Simulation summary

Formula, System, Theory, Remark, Initial-state shift in the 2p binding energy of one silicon atom caused by the defect centered 1.1 Å away [eV], Initial-state shift in the 2p binding energy of one silicon atom caused by the defect centered 1.5 Å away [eV], Initial-state shift in the 1s binding energy of one oxygen atom caused by the defect centered 2.1 Å away [eV], Initial-state shift in the 1s binding energy of one oxygen atom caused by the defect centered 2.2 Å away [eV], "Defect-induced O 1s BE shift without final-state effects (one atom 2.5 Å from the defect center, lower signed value of the 2 site types there) [eV]", Initial-state O 1s core-level shift (CLS) in binding energy due to the defect for a single atom at 2.5 Å from its centre (higher in value of 2 inequivalent sites there) [eV]
4H-SiC(11-20) with an overlayer of SiO2, "O vacancy (charge -2; 2.0 Å into the amorphous SiO2 from the interface; nearest its centre are Si at 1.1 Å, Si at 1.5 Å and O at 2.1 Å) in a stack", PBEsol on HSE06 geometries, atoms' shifts narrowly missed their lab check; one small model of the interface; its carriers may lie in a trap of the stack's own; the defect has rebonded away from its first site, -2.25, -1.22, -2.48, -3.08, -1.21, -0.65